First-principles data

With r2SCAN meta-GGA, we obtain for Au<sub>4</sub>MgSc<sub>2</sub>Sr (R-3m) a 400–700 nm absorption cross section per volume of a sphere in water in the small-particle limit of 32 μm²/μm³ and a 700–1350 nm absorption cross section per volume of a sphere in water in the small-particle limit of 3.9 μm²/μm³.

Calculations on BaSnS2 (P21/m) with r2SCAN+rVV10 yield a calculated smallest same-k valence-to-conduction gap with SOC of 1.06 eV. In experiments on BaSnS2 (monoclinic, P21/c), the band gap is 2.4 eV.

With r2SCAN meta-GGA, we obtain for VBeNaO<sub>4</sub> (I-4) an E_above_hull of 15 meV/atom, an atomization energy per atom of 5.61 eV/atom and a density of 2.72 g cm⁻³.

Calculations on Th<sub>3</sub>As<sub>2</sub>N<sub>2</sub> (C2/m) with r2SCAN meta-GGA yield a hole effective mass at 8° from the c axis of 0.33 m0, a m<sub>h</sub>* along b of 0.66 m0 and a m<sub>h</sub>* (8° from a*) of 1.1 m0.

With r2SCAN meta-GGA, we obtain for Cu<sub>2</sub>SrSe<sub>2</sub> (P-3m1) a pressure coefficient of the band gap dE_g/dP of 55.0 meV/GPa, a calculated band-gap deformation potential dE_g/d ln V of -3.60 eV, a calculated rate of change of the minimum vertical gap with the natural logarithm of volume of -3.60 eV and a bulk modulus B of 65.4 GPa.

With r2SCAN meta-GGA, we obtain for ZrCuGeP (P4/nmm) a Cu quadrupolar coupling constant C<sub>Q</sub> (absolute value) of 5.85 MHz, a highest pure quadrupole resonance frequency of copper of 2.92 MHz, an EFG V<sub>zz</sub> (Ge) of -14.1 ×10²¹ V/m², an EFG asymmetry (Ge) of 0.00, a Ge quadrupolar coupling constant C<sub>Q</sub> (absolute value) of 66.8 MHz and a highest pure quadrupole resonance frequency of germanium of 11.1 MHz.

Calculations on Cu<sub>6</sub>ScSi<sub>2</sub> (P4/mmm) with r2SCAN meta-GGA yield a DOS at the Fermi level of 0.33 per eV per atom.

Calculations on Ti<sub>3</sub>VSb<sub>2</sub>P<sub>6</sub>O<sub>24</sub> (R3) with r2SCAN+U yield an effective DOS N<sub>v</sub> (T = 300 K) of 1.5e+21 cm⁻³, a splitting between the top valence band and the next same-spin band of 0.00 eV and a depth of the opposite-spin valence-band top below the VBM of 0.74 eV.

With r2SCAN meta-GGA, we obtain for MgTeO<sub>4</sub> (Pnc2) an average QTAIM atomic volume of Mg of 4.7 Å3, an average QTAIM atomic volume of Te of 8.6 Å3 and an average QTAIM atomic volume of O of 13.1 Å3.

Calculations on FeCeBr<sub>6</sub> (P-31m) with HSE06 hybrid DFT yield a calculated direct band gap of 2.06 eV.

Calculations on Ga<sub>2</sub>AuCuTe<sub>4</sub> (I-42m) with r2SCAN+rVV10 yield an interband imaginary permittivity ε″ at 0.5 eV of 3.4, an interband imaginary permittivity ε″ at 0.75 eV of 3.8, an interband imaginary permittivity ε″ at 1 eV of 5.4, an interband imaginary permittivity ε″ at 1.25 eV of 7.7, an interband imaginary permittivity ε″ at 1.5 eV of 8.1 and an interband imaginary permittivity ε″ at 2 eV of 5.5.

Calculations on Sn<sub>3</sub>Ca<sub>7</sub>N<sub>2</sub> (Cmmm) with r2SCAN meta-GGA yield an interband imaginary permittivity ε″ at 0.5 eV of 13, an interband imaginary permittivity ε″ at 0.75 eV of 5.5, an interband imaginary permittivity ε″ at 1 eV of 5.4, an interband imaginary permittivity ε″ at 1.25 eV of 7.7, an interband imaginary permittivity ε″ at 1.5 eV of 16 and an interband imaginary permittivity ε″ at 2 eV of 11.

With r2SCAN shifted to the HSE06 gap, we obtain for ThCeBa<sub>2</sub>O<sub>6</sub> (P2<sub>1</sub>/c) a RI (λ = 589 nm, ⊥ ab plane) of 2.02, a refractive index for 589 nm light polarised parallel to the b-axis of 2.02 and a refractive index n<sub>a</sub> at 589 nm of 2.04.

Calculations on Mg12In3Al (P4/mmm) with r2SCAN meta-GGA yield a spectral extent of optical hyperbolicity of 0.00 eV and an absorptive part ε<sub>2</sub> of the interband dielectric function averaged from 800 to 2500 nm of 45.

Calculations on In<sub>4</sub>CuPdSr<sub>2</sub> (Amm2) with r2SCAN meta-GGA yield a Sr 4d PDOS at E<sub>F</sub> (states/eV/Sr atom) of 0.36, a Pd 4d PDOS at E<sub>F</sub> (states/eV/Pd atom) of 0.14, a Cu 3d PDOS at E<sub>F</sub> (states/eV/Cu atom) of 0.076, an In 5s PDOS at E<sub>F</sub> (states/eV/In atom) of 0.072 and an In 5p PDOS at E<sub>F</sub> (states/eV/In atom) of 0.41.

Calculations on CsYScI6 (C2) with r2SCAN+rVV10 yield a m<sub>h</sub>* along b of 4.6 m0.